crystal, space group, system, method, remark, density of states within about 0.4 eV of the Fermi level [states/eV per atom]
Ag7In, "Fm-3m, #225", "lead substitutional on indium (Pb_In), 1 out of 4", GGA-PBEsol, -, 0.250
Ag2CuSnSe4, "I-4, #82", "neutral tin vacancy (V_Sn), 32-atom simulation cell", HISS, -, 0.553
scandium antimonide (ScSb), "P63/mmc, #194", -, GGA-PBEsol, doubtful, 0.240
Li2BaCd2SiGe, "C2/m, #12", -, r²SCAN, -, 0.224
Pt5AgSi, "P4/mmm, #123", "neutral silicon vacancy (V_Si), 28-atom simulation cell", GGA-PBEsol, -, 0.782
Sc4InGaN2, "P-6m2, #187", "neutral indium vacancy (V_In), 32-atom simulation cell", r²SCAN, -, 0.514
Ir4ZnSn7, "Immm, #71", near configuration, r²SCAN, -, 0.493
YCu6Ga6, "C2/m, #12", "neutral gallium vacancy (V_Ga) (site 2 of 3), 26-atom simulation cell", rev-vdW-DF2, -, 0.332